First-principles data

crystal; system; method; remark; ground-state partial charge on Al from Bader analysis [e]; net Bader charge of the core-ionized aluminum atom, core-hole charge included [e]
amorphous Al2O3 with 7.2 F atoms/nm²; "surface Al atom (bonded to F and 4 O, and to Cl of the adsorbate; 1.9 Å below the adsorbate-free surface's top heavy atom) beside intact adsorbed Cl2, surface coverage 0.90 nm⁻²"; r²SCAN on r²SCAN+rVV10 geometries; "one small patch, and a learned potential made the glass; the surface is metastable, as it has a lower form"; 2.52; 2.92
uncovered (111) face of aluminum; "surface Al atom (bonded to 9 Al, and to Pt of the adsorbate; 0.2 Å above the adsorbate-free surface's top heavy atom) beside reacted Pt(MeCp)Me3 (split into C3H9Pt (on Al) and C6H7 (on Al)), surface coverage 0.91 nm⁻²"; r²SCAN on r²SCAN+rVV10 geometries; other products may be lower; 0.77; -0.53